Computed values

r2SCAN-D4//ωB97X-D3(BJ) gives gaseous Cu(OAc) (name: (acetato)copper) (remark: not checked against measurements; the double hybrid and the other functionals disagree) a vertical IP of 8.40 eV and an adiabatic ionization potential of 8.03 eV. r2SCAN-D4//ωB97X-D3(BJ) gives gaseous InMe2(NSi2H6) (name: (disilylamido)dimethylindium) (remark: not checked against measurements) a vertical IP of 8.63 eV, an adiabatic ionization potential of 7.96 eV, an adiabatic electron affinity of 0.98 eV and an anion VDE of 1.85 eV. r2SCAN-D4//ωB97X-D3(BJ) predicts that gaseous RhMeCl (name: chloro(methyl)rhodium) (remark: not checked against measurements) has a vertical IP of 8.57 eV, an adiabatic ionization potential of 8.48 eV, a vertical electron affinity EA_v of 1.55 eV, an adiabatic electron affinity of 2.04 eV and an anion VDE of 2.55 eV. ωB97M-V//ωB97X-D3(BJ) gives gaseous IrMeCl3 (name: trichloro(methyl)iridium) (remark: not checked against measurements) a vertical IP of 9.42 eV, an adiabatic ionization potential of 8.97 eV and a vertical electron affinity EA_v of 3.09 eV. r2SCAN-D4//ωB97X-D3(BJ) gives gaseous CBr (name: bromomethylidyne radical) (remark: not checked against measurements) a vertical IP of 9.09 eV, a vertical electron affinity EA_v of 1.30 eV, an adiabatic electron affinity of 1.62 eV and an anion VDE of 1.94 eV. PBE0-D3(BJ)//ωB97X-D3(BJ) predicts that gaseous GeH(SiH3) (name: hydrido(silyl)germanium) has a vertical IP of 8.70 eV. B2GP-PLYP-D3(BJ)//ωB97X-D3(BJ) gives gaseous Mo(CO)5(OH2) (name: aquapentacarbonylmolybdenum) (remark: not checked against measurements) a vertical IP of 8.01 eV, an adiabatic ionization potential of 7.70 eV, a vertical electron affinity EA_v of 0.87 eV, an adiabatic electron affinity (anion is a weakly bound complex of fragments) of 1.40 eV and a VDE of the anion (dissociated into weakly bound fragments) of 2.45 eV. CCSD(T)//ωB97X-D3(BJ) predicts that gaseous ReS2 (name: rhenium disulfide) (remark: not checked against measurements; spin-contaminated) has a vertical IP of 8.69 eV.